Formula	Functional	Result
charge-neutral OV defect with three germanium atoms in side positions in 3C-SiC strained by (−2, −2, 0)%	our DFT code (PBE)	E_ZPL 1.678 eV; HR factor S 1.87; Δμz -0.891 D
OV⁰ defect with cap-site Sn in 3C-SiC strained by (+0.4%, −0.6%, 0%)	VASP (PBE, k-mesh)	E_ZPL 1.069 eV; HR factor S 1.34; inverse radiative decay rate 69.6 ns